{"formula": "substitutional titanium on an tungsten site in a-Ni55W45", "case": "mean over sites", "xc": "DFT (r2SCAN)", "remark": "this method missed its lab check; a learned potential made the glass; only 1 site gave a value; sites were chosen for an easy hop of the host's atom", "difference in vacancy-mediated diffusion activation energy from W self-diffusion, taken as barrier difference less vacancy binding energy [eV]": -0.71}
{"formula": "Pt on W's site in amorphous W2N", "case": "mean over sites", "xc": "PBEsol on r2SCAN geometries", "remark": "not checked against measurements; a learned potential made the glass; some hops end in hardly any well; some hops differ from the host atom's; sites were chosen for an easy hop of the host's atom", "difference in vacancy-mediated diffusion activation energy from W self-diffusion, taken as barrier difference less vacancy binding energy [eV]": -0.88}
{"formula": "substitutional rhenium on an tungsten site in a-Ni55W45", "case": "mean over sites", "xc": "DFT (r2SCAN)", "remark": "this method missed its lab check; a learned potential made the glass; only 1 site gave a value; sites were chosen for an easy hop of the host's atom", "difference in vacancy-mediated diffusion activation energy from W self-diffusion, taken as barrier difference less vacancy binding energy [eV]": 0.13}